aluminum-doped 4H-SiC with a doping concentration of 10^17.6 cm⁻³, grown at 2200 °C and anion share 1 by VASP (PBEsol) => common logarithm of the number of holes per cubic centimeter 17.16, log10 of the number of compensating elementary charges per cm³ 14.93, dopant chemical potential relative to saturation -2.03 eV
WSe2 with 10^20.7 tantalum dopant atoms per cubic centimetre, synthesized at 1100 °C with the anion share set to 0.45 by our DFT code (r2SCAN) => common logarithm of the number of holes per cubic centimeter 20.70, acceptor transition level relative to the VBM 0.0911 eV, log10 of the solubility limit in cm⁻³ 21.02, dopant chemical potential relative to saturation -0.223 eV
GaAs doped to 10^16.4 cm⁻³ with beryllium, grown at 600 °C in 10^−1 bar of hydrogen with the anion chemical potential a fraction 0.2 of the way from the anion-poor to the anion-rich limit, and subsequently annealed at 400 °C by VASP (PBEsol with hybrid band edges) => common logarithm of the number of holes per cubic centimeter 16.39, acceptor transition level relative to the VBM 0.0202 eV, log10 of the solubility limit in cm⁻³ 19.02, dopant chemical potential relative to saturation -0.910 eV
GaSb with 10^20.1 beryllium dopant atoms per cubic centimetre, synthesized at 700 °C with the anion share set to 0.83 by HSE (33% exact exchange) defect energies in mass action => common logarithm of the number of holes per cubic centimeter 20.10, log10 of the solubility limit in cm⁻³ 20.23, dopant chemical potential relative to saturation -0.0738 eV